* PbSr2SiCl2 [#15]: r2SCAN+SOC (remark: doubtful: it includes the strain energy of another functional's geometry) ΔE_mix vs. Immm Sr3SiCl2 and Immm Pb3SiCl2 -205.1 meV/atom